DFT results

formula; symmetry; system; method; remark; result
NiSbTe; P213, cubic; (001) face, 9.4 Å thick layer; MS-PBEl; -; work function 4.41 eV
W4Ta3; I4/mmm, tetragonal; -; EAM (force field); -; "elastic constant C44 125.8 GPa; Poisson's ratio (Hill average) 0.308; longitudinal speed of sound in a polycrystal 4.679 km/s; transverse speed of sound in a polycrystal 2.464 km/s; elastic Debye temperature 321.4 K"
Cu3Au13; Amm2, orthorhombic; neutral Cu-on-Au antisite defect (site 1 of 7), calculated in a cell of 32 atoms; r²SCAN; -; "mean outward shift of the defect site's first shell of neighbours -0.060 Å; largest shift of a host atom 0.191 Å"
Hf4Ta3C7; C2/m; -; PET-MAD-S 1.6 (machine-learned potential); -; bulk modulus 234 GPa
La5NO2S4; P-1, triclinic; -; HISS; -; "computed widest gap near the Fermi level 2.663 eV; computed gap between filled and empty levels 2.663 eV"
In2CuCo; P6/mmm, hexagonal; substitutional Cd on the In site (next to 6 Cu), substituted fraction x = 1/18; r²SCAN+rVV10; doubtful; net spin moment of the cell 13.19 μB
CoCuBaF6; C2, monoclinic; (100) face, 8.4 Å thick layer; PBEsol; doubtful: the gap is so narrow that the bands may be crossed or inverted; computed band gap 0.06 eV
Fe7Co5Ni2; P4/mmm; -; HSEsol; -; "density of states within about 0.4 eV of the Fermi level 0.215 states/eV per atom; spin polarisation near the Fermi level 1.63 %; largest spin moment on one atom 3.473 μB"